Simulation summary

Calculations on Rh6Mg4InGa (I4/mmm) with r2SCAN+SOC (remark: doubtful: it includes the strain energy of another functional's geometry) yield a mixing energy relative to Rh3Mg2In and Rh3Mg2Ga in the P4/mmm structure of 17.47 meV per atom.